First-principles data

At the r2SCAN+rVV10 level, Cu₂Te₃Zr (C2/m) shows a shear modulus μ of 25.7 GPa, a Young's modulus of 65.5 GPa, a lateral contraction ratio ν of 0.28, a D_calc of 6.70 g/cm3, a bulk modulus (K) of 47.5 GPa and a Ranganathan–Ostoja-Starzewski anisotropy index of 0.36. According to r2SCAN, Ga₂Pt₄ScY (P6̄m2) has a shear modulus μ of 47.8 GPa, a Young's modulus of 130 GPa, a lateral contraction ratio ν of 0.36, a D_calc of 12.2 g/cm3, a bulk modulus (K) of 150 GPa and a Ranganathan–Ostoja-Starzewski anisotropy index of 0.13. According to r2SCAN, B2 TbZn has a shear modulus μ of 32.5 GPa, a Young's modulus of 83.4 GPa, a lateral contraction ratio ν of 0.28, a D_calc of 8.25 g/cm3, a bulk modulus (K) of 64.1 GPa and a Ranganathan–Ostoja-Starzewski anisotropy index of 0.66. At the r2SCAN level, AgCaSn₂ (I4/mmm) shows a shear modulus μ of 23.6 GPa, a Young's modulus of 61.7 GPa, a lateral contraction ratio ν of 0.31, a D_calc of 6.62 g/cm3, a bulk modulus (K) of 53.2 GPa and a Ranganathan–Ostoja-Starzewski anisotropy index of 0.85.